At the DFT-PBEsol level, intermetallic CaZrPt (F4̄3m) shows a ρ of 7.56 g cm⁻³ and a DOS(EF) of 1.05 per eV per atom.